| formula | space group | method | Sommerfeld coefficient γ, with spin-orbit coupling [mJ/(mol K²)] |
|---|---|---|---|
| PbTh2 | I4/mcm, No. 140 | PBEsol with the coupling to phonons, with spin-orbit coupling | 8.07 |